Ge/AlₓGa₁₋ₓAs (x = 0.8125) heterojunction (substrate: GaAs(110)) | HSE06 with spin–orbit coupling | hole barrier from Ge into Al₀.₈₁₂₅Ga₀.₁₈₇₅As: 1.132 eV | calculated E_g(Ge): 0.711 eV | calculated E_g(Al₀.₈₁₂₅Ga₀.₁₈₇₅As): 1.961 eV
tetragonal HfO₂ (001) grown on perovskite CaSnO₃ (010) | r²SCAN+rVV10 | work per unit area to separate the interface into two free surfaces: 1.93 J m-2 | shortest interfacial contact distance: 2.01 Å | dipole potential step across the interface: 1.35 eV
fluorite-type NiSi₂ (110) grown on cubic GeTe (100) | r²SCAN+rVV10 (remark: this method failed a lab check: work of separation) | work per unit area to separate the interface into two free surfaces: 0.95 J m-2
Zr5Si3 on Si(001), with segregated P | r²SCAN | γ_int: 0.70 J m-2
TiC contact on AlP (001) | r²SCAN | γ_int: 0.43 J m-2
W₅Si₃ contact on Si (111), with Ag segregation | r²SCAN | γ_int: 1.45 J m-2
P-4m2 AlGaAs2(100) [zincblende (110)] on Pnma P2O5(100) | r²SCAN+rVV10 | work per unit area to separate the interface into two free surfaces: 0.36 J m-2 | shortest interfacial contact distance: 1.83 Å | dipole potential step across the interface: -1.22 eV
BeAu contact on AlN (0001) | r²SCAN with HSE06 band edges (remark: this method failed its lab check) | n-SBH: 2.98 eV | p-SBH: 2.63 eV
rhombohedral GeSb₂Te₄ (0001)/monoclinic ZrSe₃ (001) heterojunction | r²SCAN+rVV10 with HSE06 band edges | hole barrier from GeSb₂Te₄ into ZrSe₃: 0.89 eV
L12 ThRh₃ (111) on foordite SnNb₂O₆ (100) | r²SCAN+rVV10 with HSE06 band edges (remark: this method failed a lab check: a barrier's change between two metals on one substrate) | n-SBH: 0.55 eV | p-SBH: 1.93 eV
GaV on amorphous HfO2 | r²SCAN (remark: a learned potential made the glass; this method failed a lab check: effective work function on HfO₂) | metal gate effective work function: 3.859 eV
Pm-3m HfRu(111) on Imma MgB7(001) | r²SCAN+rVV10 (remark: this method failed a lab check: work of separation) | work per unit area to separate the interface into two free surfaces: 4.07 J m-2